Calculated properties

At the HSE06 hybrid DFT level, GdSI (space group Pmmn) shows a calculated least direct gap of 3.58 eV.
At the HSE06 hybrid DFT level, calcium metatantalate (space group P-31m) shows a calculated least direct gap of 5.87 eV and a calculated band gap with spin-orbit coupling of 5.84 eV. As measured, CaTa2O6 (phase not stated) has a band gap of 4.0 eV.